Compound & System & Theory & Remark & Result \\
\hline
low-density amorphous InGaZnO$_4$ (5.53 g/cm³) & O atom (bonded to 1 In, 1 Ga and 2 Zn; 3.82 Å from the defect) at interstitial H (charge -1; as H on metal; nearest metals In at 1.8 Å, In at 2.0 Å, In at 3.3 Å, Zn at 3.4 Å and Ga at 3.4 Å) & LAK on r2SCAN geometries & such values missed their lab check; a learned potential made the glass; usually not the lowest form at this charge; the sign means little, as η is near 1 & C_Q(¹⁷O) -2.58 MHz \\
amorphous HfO$_2$ film surface with an areal OH density of 6.7/nm² & reaction O-[C3H9Si]* + HfCl4 → O-HfCl3* + [C3H9Si]Cl at a full inhibitor layer of (dimethylamino)trimethylsilane (bound by SiMe3(NMe2) + H* → SiC3H9* + C2H7N; 2.5 per nm²), 1.19 nm² supercell & HSE06-D3(BJ)//r2SCAN+rVV10 & not checked against measurements; one patch of a glass that a learned potential made & apparent barrier (transition state vs. separated reactants) -0.25 eV; energy barrier with respect to the adsorbed state 1.26 eV; ΔE$_{rxn}$ (separated reactants → adsorbed products) -1.52 eV; ΔE, separated reactants → separated products -1.14 eV \\
clean (001) surface of silicon with 2×1 periodicity & reaction AsH2C(CH3)3(g) → AsHC(CH3)3* + H* (dissociative adsorption) at the two atoms of one dimer (bare Ge and bare Ge), 2.36 nm² surface cell & rev-vdW-DF2//r2SCAN+rVV10 & r2SCAN+rVV10 missed its lab check on barriers & activation energy with respect to the adsorbed reactant 0.77 eV; apparent activation energy (TS relative to the separated reactants) -0.45 eV; E$_a$,rev 1.19 eV \\
amorphous indium zinc oxide (1:1 In:Zn) with one O replaced by F & E$_F$ = E$_C$, relative to ½F$_2$ and ½O$_2$, O site bonded in the pristine host to Zn at 1.92, 1.96 and 2.04 Å and In at 2.21 Å & DD-PBE0 & a learned potential made the glass; not checked against measurements; one site in one model; includes a lasting rearrangement of the glass & energy of formation for charge state +1 -1.44 eV \\
CN overlayer on TiN(100) with both N and Ti exposed & surface cell area 1.07 nm² & r2SCAN+rVV10//rev-vdW-DF2 & not checked against measurements & adlayer energy of formation normalized per adsorbate, 0.9 adsorbates per nm², reference gases CH$_4$, NH$_3$ and H$_2$ 2.45 eV; adlayer energy of formation normalized per adsorbate, 1.9 adsorbates per nm², reference gases CH$_4$, NH$_3$ and H$_2$ 2.54 eV; adlayer energy of formation normalized per adsorbate, 2.8 adsorbates per nm², reference gases CH$_4$, NH$_3$ and H$_2$ 2.62 eV; adlayer energy of formation normalized per adsorbate, 3.7 adsorbates per nm², reference gases CH$_4$, NH$_3$ and H$_2$ 2.70 eV; adlayer energy of formation normalized per adsorbate, 4.7 adsorbates per nm², reference gases CH$_4$, NH$_3$ and H$_2$ 2.77 eV; adlayer energy of formation normalized per adsorbate, 5.6 adsorbates per nm², reference gases CH$_4$, NH$_3$ and H$_2$ 2.84 eV \\
w-AlN(0001) capacitor (Cu(110) electrodes, shorted, V = 0) & 8-cation-layer film, fcc Cu electrodes strained to the film's lattice, monodomain, sharp interfaces & RPBE on r2SCAN+rVV10 geometries & the same calculation in r2SCAN+rVV10 missed its lab check; includes any change in the interface's bonding & change in electron Schottky barrier height on polarization reversal (P away from minus toward the electrode) 1.10 eV \\
Al + Tc system (two neutral atoms in free space) & lowest electronic state found, classical scattering, repulsive part of the potential, vs. center-of-mass energy & scalar-relativistic CCSD(T) & not checked against measurements; less sure, as one determinant describes the pair poorly & elastic momentum-transfer cross section Q$_m$ at 100 eV 3.66 Å²; elastic momentum-transfer cross section Q$_m$ at 300 eV 2.18 Å²; elastic momentum-transfer cross section Q$_m$ at 1000 eV 1.06 Å²; elastic momentum-transfer cross section Q$_m$ at 3000 eV 0.507 Å² \\
a-HfO$_2$ between platinum (111) contacts & O atom (bonded to 3 Hf at 2.09 to 2.19 Å and 1 Pt at 2.14 Å; 1.9 Å into the amorphous HfO2 from the electrode's outer plane) in a stack & PBEsol ΔSCF on r2SCAN geometries & atoms' shifts narrowly missed their lab check; one small model of the interface; the stack has a lower, rebuilt form; the oxide's binding energies are probably too high & O 1s CEBE (zero at E$_F$, scale calibrated to one measured line) 530.00 eV \\
TiO$_2$ (anatase, 8 f.u.) with La on 2 of the Ti sites and Cl on 2 of the O sites & space group P-1, lowest-energy configuration sampled, fully relaxed at zero pressure, a ≤ b in the parent anatase frame, single domain, strain held fixed, 0 K & r2SCAN+rVV10 with PBEsol's Born charges and ε∞ & this method missed its lab check; the anatase cell is probably only metastable; the anatase cell is partly reconstructed & large-signal ε$_r$ (E ∥ b, ±1 MV/cm) 24.5; induced polarisation along the b axis at 1 MV/cm 2.08 μC cm⁻²; W$_{st}$ (1 MV/cm, E ∥ b) 1.04 J/cm³ \\
amorphous In-Zn oxide (In:Zn = 5:1) & Zn atom (neighbours O at 1.87, 1.95, 2.01 and 2.08 Å; nearest metal In at 2.97 Å), defect-free, quenched sample 2 & HSE06 ΔSCF on r2SCAN geometries & not checked against measurements; a learned potential made the glass & Zn 2p core-level binding energy shift relative to the Zn average in the defect-free film -0.32 eV \\
P42/mnm phase of SnO$_2$ in which tungsten substitutes for 3.12% of the tin atoms (8.6×10²⁰ dopants per cm³) & neutral dopants on a regular lattice, r2SCAN cell of the dopant-free crystal, SOC off & TASK on r2SCAN geometries & the same calculation in HSE06 missed its lab check; dopant states pin the Fermi level, so the carrier count is an estimate & calculated change in E$_g$ with doping (host-like valence edge to host-like conduction edge) 0.077 eV \\
GaAs (F-43m) with Se on 3.12% of the As sites (6.9×10²⁰ cm⁻³) & periodic array of neutral dopants, at the undoped r2SCAN lattice, no spin-orbit coupling & LAK on r2SCAN geometries & not checked against measurements & carrier group velocity at the Fermi surface divided by that of the pristine host band, corrected for the array's zone folding 0.97; spectral weight of the unfolded band at the Fermi surface 85 %; projection of the band onto Se atoms at the Fermi surface 4.2 %; band weight on replaced host atom (undoped, at FS) 1.2 % \\
clean (111) facet of Cu & reaction HfCp(NMe2)3 → C11H22HfN3* + H* (by C-H scission; HfCp(NMe2)3 = (cyclopentadienyl)tris(dimethylamido)hafnium) at a full inhibitor layer of iodoethane (bound by EtI → C2H5* + I*; 2.7 per nm²), supercell area 1.48 nm², p$_{gas}$ = 10 Pa & transition-state theory on r2SCAN+rVV10 & not checked against measurements; an unconfirmed saddle; the inhibitors move aside, over an unknown barrier; with estimated vibrations & Arrhenius activation energy at 250 °C, relative to the adsorbed state 0.71 eV; log10 of the prefactor of the reaction from the adsorbed state in s⁻¹ at 250 °C 12.7; log10 of the surface reaction rate constant relative to the adsorbed state, k in s⁻¹, T = 250 °C 5.9; log10 of the reactive sticking coefficient at 250 °C -6.4 \\
Ir(111), with a quarter layer of O in fcc hollows (2×2) & surface Ir atom (bonded to 9 Ir, and to C of the adsorbate; 1.3 Å below the adsorbate-free surface's top heavy atom; one of 3 alike) beside reacted hexafluorobutadiene (split into F (on Ir) and C4F5 (on Ir and O)), coverage 0.98 per nm² & r2SCAN on r2SCAN+rVV10 geometries & other products may be lower & net Bader charge of the iridium atom in the ground state 0.10 e; final-state Bader charge of Ir, including the core-hole charge -0.09 e; range of initial-state Ir 4f7/2 core-level shifts among like atoms (max − min) 0.35 eV \\
SiMe2Cl2 adsorbed on bare RuAl(110) & coverage 1.00 per nm², reacted: split into SiC2H6 (on Ru) and 2 × Cl (on Al and Ru), 2 Si-Cl bonds opened & rev-vdW-DF2 & the same calculation in r2SCAN+rVV10 missed its lab check; other products may be lower & energy of reactive adsorption from the gas phase, negative for exothermic adsorption -2.48 eV \\
gas-phase reaction BMe2Et → BHMe2 + C2H4 & - & ωB97M-V & this method missed its lab check & ΔH‡ (298 K), one step 148.0 kJ/mol; ΔG^‡ for one step at 298 K, 1 bar 156 kJ/mol; ΔG^‡ for one step at 500 K, 1 bar 160 kJ/mol; ΔG^‡ for one step at 700 K, 1 bar 164 kJ/mol; entropy change from reactants to transition state at 298 K and 1 bar, one step -28 J/(mol K) \\
MeCHO adsorbed on Si(100)-(2×1), with one H on each dimer atom & undissociated, 0.85 molecules/nm² & r2SCAN+rVV10 & not checked against measurements; at best metastable, as a reacted form is lower in r2SCAN+rVV10 & adsorption energy, defined as E(adsorbate/surface) − E(surface) − E(free adsorbate) -0.31 eV \\
FeH + H channel of gas-phase FeH$_2$ dissociation & - & CCSD(T)//ωB97X-D3(BJ) & not checked against measurements; spin-contaminated & 0 K bond dissociation energy 3.00 eV \\
TiSi$_2$ (Strukturbericht C54), (131) twin boundary, P on Ti site & on the Ti site 2.7 Å from the boundary plane, 1 solute atom per 0.73 nm², a < b < c setting & r2SCAN meta-GGA & not checked against measurements & ΔE$_{seg}$ from a substitutional site in bulk TiSi$_2$ (negative = attractive) -0.24 eV \\
Si-F hydrolysis of Si(OSiH$_3$)$_3$-F (fluorinated SiO$_2$ cluster model, aqueous, NH$_3$-assisted) & 3 extra explicit H2O, [etchant] = 1 M, associative pathway & LC-ωPBE-D3(BJ)/SMD//B3LYP-D4 & this method missed its lab check & ΔG‡ at 25 °C (maximum rise in G from the reactants or any prior minimum) 50.4 kJ/mol; log10 of the Eyring rate constant per bond (s⁻¹) at 25 °C and 1 M etchant 4.0 \\
bare α-Al2O3(0001) & surface Al atom (bonded to 3 O, and to F of the adsorbate; 0.7 Å above the adsorbate-free surface's top heavy atom) beside reacted CF2 (split into CF (on Al and O) and F (on Al)), coverage 0.73 per nm² & r2SCAN ΔSCF on r2SCAN+rVV10 geometries & its lab check passed, but had no case like this; other products may be lower & ΔBE(Al 2p3/2) vs. the substrate peak 0.35 eV; initial-state contribution to the Al 2p3/2 core-level shift relative to the substrate peak -0.31 eV; core-hole screening contribution to the Al 2p3/2 BE shift relative to the substrate signal 0.66 eV \\
6-coordinate surface site on α-AlF$_3$(01-12) & ligand transfer F* + SiCl4 → Cl* + SiFCl3, which hands Cl to a top Al atom (originally bonded to 6 F; already with 2 Cl in place of as many F), 1.92 nm² surface cell & r2SCAN+rVV10 & this method missed its lab check on barriers; other bonds change too; the ligand ends on another atom; the products lie above the transition state; the saddle covers only part of the step & effective activation energy E$_a$,eff (largest uphill climb from any state to a later one, desorption included) 1.30 eV \\
antipolar orthorhombic (Pbca) HfO2 with Ce on 12.5% of the cation sites, with the dopants filling adjacent cation planes in turn, normal to the polar phase's c axis & stress-free, Hf28Ce4O64 cell & HSE06 on r2SCAN+rVV10 geometries & not checked against measurements & HOMO energy relative to the polar Pca2_1 phase, anion-aligned -0.11 eV; conduction band minimum relative to that of the polar Pca21 phase (aligned at the anions) -0.01 eV \\
bare W(110) & reaction HfCp(NMe2)3 → Hf(C5H5)(NMe2)2* + NMe2* (HfCp(NMe2)3 = (cyclopentadienyl)tris(dimethylamido)hafnium) at a full inhibitor layer of benzaldehyde (bound by benzaldehyde → C7H5O* + ½ H2; 2.0 per nm²), 1.48 nm² cell & r2SCAN+rVV10 & not checked against measurements; from a constrained structure, not a true saddle; the inhibitors move aside, over an unknown barrier & apparent barrier (transition state vs. separated reactants) 2.35 eV; energy barrier with respect to the adsorbed state 3.35 eV; E$_{TS}$(inhibited) − E$_{TS}$(uninhibited), each at its best site 5.32 eV \\